Computed values

- As3Eu3OTa in Pnma, #62: r2SCAN+rVV10 ρλ product along the least favorable axis 564 ×10⁻¹⁶ Ω m², degree of spin polarization of the current 100 %
- BiGeSc4Se2 in P2/m, #10: r2SCAN meta-GGA elastic constant C44 55.8 GPa, elastic constant C55 55.4 GPa, elastic constant C66 50.5 GPa, elastic constant C15 -12.9 GPa, elastic constant C25 11.8 GPa, elastic constant C35 3.4 GPa